First-principles data

## Ir(MeCp)(COD)/HCOOH process for thermal ALD of Ir on Ir(211), doses: 10 Pa for 2 s then 100 Pa for 10 s, with 5 s purges, cod: 1,5-cyclooctadiene
a mean-field microkinetic model on rev-vdW-DF2 (worse than guessing on published processes) results
remark: this model missed its lab check; every site acts as a step edge in the model; the precursor already loosens a ligand as it lands; the model has no sink for the precursor's carbon, so any that stays limits growth; no growth of Ir, with solid C favoured; that may be false, as this functional puts deposition too far uphill
net Ir deposition per ALD cycle at 100 °C: 0.00 atoms/nm²
net Ir deposition per ALD cycle at 200 °C: 0.00 atoms/nm²
net Ir deposition per ALD cycle at 300 °C: 0.00 atoms/nm²

## IrSi growth on Si-terminated IrSi(011) (unit cell with b < a < c) by thermal ALD with Ir(CH2CHCH2)(CO)3, SiH4 and H2 dosed in that order, doses: 10 Pa for 2 s then 100 Pa for 10 s then 100 Pa for 10 s, with 5 s purges
a mean-field microkinetic model on optB88-vdW//rev-vdW-DF2 (worse than guessing on published processes) results
remark: this model missed its lab check; growth from the precursor alone may be false; the model has no sink for the precursor's carbon, so any that stays limits growth; no growth of IrSi, with solid SiC favoured; that may be false, as this functional puts deposition too far uphill; not yet steady
net Ir deposition per ALD cycle at 100 °C: 0.00 atoms/nm²
net Si deposition per ALD cycle at 100 °C: 0.00 atoms/nm²